1. VTa2NbC4 (R-3m), (11-20) face, 4.6 Å thick film: GGA-PBEsol DOS near EF (about ±0.2 eV) 0.599 states/eV per atom
2. GeSiCSn (I212121), neutral germanium-on-tin antisite, supercell size: 32 atoms: r2SCAN+D3(BJ)-ATM calculated widest DOS gap near the Fermi level EF 0.648 eV, calculated gap between the highest occupied and lowest unoccupied levels 0.648 eV
3. Ni2GaP (P21/c), (001) face, 7.8 Å thick film: GGA-PBEsol surface energy per unit area 1.97 J/m2
4. Hf2GeSb (P63/mmc), tin incorporated on the germanium sublattice, 1 out of 8: HSE DOS near EF (about ±0.4 eV) 0.384 states/eV per atom
5. AgRa2ReS4O2 (I4/mmm): r²SCAN average volume per atom 22.3 Å^3/atom
6. Ca2PtAu (Amm2), Pd substituting for Pt, 1 in 6: r²SCAN substitution energy 0.53 eV
7. LaZrNi2Ge2 (P-3m1), (11-20) face, 8.3 Å thick film: r²SCAN surface energy per unit area 1.64 J/m2
8. BiVO4 (C2), (100) face, 12.6 Å thick film: r²SCAN surface energy per unit area 0.42 J/m2
9. Y4N3 (I4/mmm): GGA-PBEsol (remark: doubtful: it relaxed to a cell whose proportions differ from the given one's by over 8%) average volume per atom 16.5 Å^3/atom
10. In3GaAl2P6 (Cm): SCAN+rVV10 (remark: doubtful: it includes the strain energy of another functional's geometry) heat of formation -0.46 eV atom⁻¹
11. ordered Cd0.2Zn0.8O (I-4): r²SCAN heat of formation -1.52 eV atom⁻¹
12. Y3InO (Pm-3m), tin incorporated on the indium sublattice, 1 out of 8: WC DOS near EF (about ±0.4 eV) 0.667 states/eV per atom
13. Ba3Al2GeSi (Imm2), (100) face, 10.7 Å thick film: PET-MAD-S 1.6 (machine-learned potential) surface energy per unit area 0.81 J/m2
14. MgHfPt2As2 (I-42d): PET-OMAD-S (machine-learned potential) bulk modulus B0 118 GPa
15. Ge9C (R3m), (11-20) surface, 7.8 Å film: GGA-PBEsol calculated band gap 0.00 eV
16. Sr3SeTe2 (C2/m): r²SCAN calculated widest DOS gap near the Fermi level EF 2.178 eV, calculated gap between the highest occupied and lowest unoccupied levels 2.178 eV
17. ordered Sn0.8Ge0.2Te (R-3m), (11-20) face, 4.4 Å thick film: HSE calculated band gap 1.00 eV
18. SrCu2As2 (P4/nmm): GGA-PBEsol average volume per atom 18.1 Å^3/atom
19. In8P4As3Sb (P3m1), neutral indium-on-phosphorus antisite (site 4 of 4), supercell size: 48 atoms, reference: pure elements: r²SCAN (remark: doubtful) formation energy 2.15 eV
20. TaNb3W3Mo (R3m): r²SCAN lattice parameter a 4.556 Å, c-axis lattice parameter 22.39 Å
21. Pt3Pd3Ge2Si (P-6): r²SCAN lattice parameter a 6.508 Å, c-axis lattice parameter 3.702 Å
22. Mg2CdHgZn4Te8 (Amm2): HSE energy of mixing ΔE_mix (reference states: MgCdZn2Te4 and MgHgZn2Te4, both in space group I-42m) -0.010 meV/atom
23. GaB4As5 (Imm2), (100) surface, 6.9 Å film: HISS calculated band gap 1.49 eV
24. Li3Ba3SbBi2 (P-62m): GGA-PBEsol mass density 5.554 g cm⁻³, mean nearest-neighbour (NN) spacing 3.260 Å, lattice parameter a 8.206 Å, c-axis lattice parameter 4.986 Å, Li–neighbour distance averaged over the 12 closest atoms 3.541 Å
25. Na4In4AsP3 (P1): r²SCAN (remark: doubtful) electron effective mass m* 0.30 mₑ
26. Y2CI2 (R-3m), sheet, 1 layer: r2SCAN+D3(BJ) cleavage energy 0.27 J/m2
27. Ca2Ir4Ga3Al (P-4m2), neutral calcium vacancy, supercell size: 30 atoms: GGA-PBEsol DOS near EF (about ±0.4 eV) 0.443 states/eV per atom
28. MnRh3Ga2 (P-3m1): GGA-PBEsol (remark: without LO-TO splitting) ω_max(Γ) 253 1/cm
29. Mg2AuSn (P4/mmm): r²SCAN DOS near EF (about ±0.4 eV) 0.306 states/eV per atom
30. V2Se3 (P21/m), phosphorus incorporated on the selenium sublattice (3-fold site), 1 out of 18: r²SCAN substitution energy 0.90 eV
31. Cd5HgS3TeSe2 (Cm): r2SCAN0 calculated band gap 1.96 eV
32. BaMg2MnSe4 (P21/m): PBEsol+DMFT max. long-lived d moment (PM state) 4.692 μ_B, maximum equal-time d-shell moment 4.725 μ_B